First-principles data

At the r²SCAN level, the (110) surface of ZnGa6PbAs8 [F-43m] shows a vacuum work function of 5.2 eV.
At the r²SCAN+rVV10 level, Ni2Ir2S5 [#8] shows a cell volume per atom of 16 Å³/atom.
At the AMSET (on r²SCAN's bands) level, HgZn3Se4 [I-42m] (light: lamp, lifetime: 1, gap: HSE06, bands: semilocal, shift: 0.18) (remark: with an input set by hand) shows a μe in the photovoltaic cell of 462.3 cm2/V·s and a hole mobility (μh) of the cell's absorber of 29.3 cm2/V·s.
At the r²SCAN+U level, Ni2In2O5 [#12] shows an enthalpy of formation of -1.5 eV per atom.